Simulation summary

orthorhombic HfPtSi (Pnma), +3% [001] uniaxial strain / DFT-PBEsol / E_strained − E_unstrained: 11.79 meV atom⁻¹ / uniaxial stress (tension positive): 7.894 GPa
MgZn2O3 (Imm2), -0.8% biaxial strain in the (001) plane / rigid-ion Morse (force field) / E_strained − E_unstrained: 0.343 meV atom⁻¹ / mean in-plane normal stress in the tension-positive convention: -0.608 GPa
tetragonal LaRh₂As₂ (P4/nmm), +0.75% isotropic strain within the (001) plane / PET-OMAD-S (machine-learned potential) / E_strained − E_unstrained: 1.225 meV atom⁻¹ / mean in-plane normal stress in the tension-positive convention: 1.023 GPa
LiNbO3-type ZnSnO3 (R3c), +2% uniaxial strain along [11-20], other dimensions held / MACE-MPA-0 (machine-learned potential) / E_strained − E_unstrained: 4.077 meV atom⁻¹ / uniaxial stress (tension positive): 5.508 GPa
monoclinic Nb₄AsP₃ (Cm), +0.8% isotropic strain within the (100) plane / DFT-PBE / E_strained − E_unstrained: 2.086 meV atom⁻¹ / mean in-plane normal stress in the tension-positive convention: 2.749 GPa
MoW3 (Fm-3m), -1% biaxial strain in the (001) plane / DFT-PBEsol / E_strained − E_unstrained: 6.536 meV atom⁻¹ / mean in-plane normal stress in the tension-positive convention: -6.170 GPa
stishovite (SiO2) (P42/mnm), +2.4% uniaxial strain along [110] / DFT (LDA) / E_strained − E_unstrained: 7.768 meV atom⁻¹ / uniaxial stress (tension positive): 13.08 GPa
zinc-blende ZnS (F-43m), +1% biaxial strain in the (111) plane, other dimensions held / DFT-PBEsol / E_strained − E_unstrained: 2.106 meV atom⁻¹ / mean in-plane normal stress in the tension-positive convention: 1.732 GPa
orthorhombic NaZnF₃ (sodium zinc fluoride) (Pnma), -3% isotropic strain within the (001) plane / DFT-PBEsol / E_strained − E_unstrained: 9.749 meV atom⁻¹ / mean in-plane normal stress in the tension-positive convention: -4.196 GPa
hexagonal La2O2S (P-3m1), -0.75% biaxial strain in the (0001) plane / MACE-MPA-0 (machine-learned potential) / E_strained − E_unstrained: 1.120 meV atom⁻¹ / mean in-plane normal stress in the tension-positive convention: -1.234 GPa
orthorhombic Ga₂TeS (Ima2), -0.75% isotropic strain within the (001) plane / PET-OMat-S (machine-learned potential) / E_strained − E_unstrained: 0.418 meV atom⁻¹ / mean in-plane normal stress in the tension-positive convention: -0.346 GPa
Pb2AlNbO6 (P4/mmm), +2% biaxial strain in the (001) plane / MACE-MPA-0 (machine-learned potential) / E_strained − E_unstrained: 8.871 meV atom⁻¹ / mean in-plane normal stress in the tension-positive convention: 5.387 GPa